First-principles data

At the PBEsol level, wurtzite cadmium selenide(10-10) (space group P6_3mc) (film thickness 11.2 Å) shows an electron affinity of 4.5 eV. Experiment gives CdSe (wurtzite, P63mc) an electron affinity of 4.95 eV (300 K). According to LDA, a freestanding sheet of Tl2ClI (space group Amm2) (3-layer-thick film) (remark: doubtful) has an electron affinity of 3.8 eV. At the r²SCAN+rVV10 level, a freestanding sheet of BiSbS3 (space group Cm) (1L) (remark: doubtful) shows an electron affinity of 5.0 eV. According to RPBE+D3, AlNa3GeSe(010) (space group Ima2) (film thickness 20.6 Å) has an electron affinity of 2.0 eV. According to r2SCAN, ZrOSe(100) (space group P4/nmm) (film thickness 5.5 Å) has an electron affinity of 3.9 eV. At the PBE level, a freestanding sheet of SnGeSe2 (space group Pmc2_1) (3-layer-thick film) (remark: doubtful) shows an electron affinity of 3.3 eV. According to HSE06, a freestanding sheet of Mo4Se5STe2 (remark: doubtful) has an electron affinity of 3.7 eV. According to PBEsol, SnIn2SiO7(010) (space group Cm) (film thickness 13.3 Å) has an electron affinity of 5.0 eV.